Simulation summary

According to r2SCAN, V4SiN3 (Cmcm) has a calculated density of 5.61 g/cm3, an energy above the lowest-energy combination of other phases of 147 meV/atom, a cohesive energy of the solid of 5.74 eV/atom and a density of states at the Fermi level of 0.62 per eV per atom.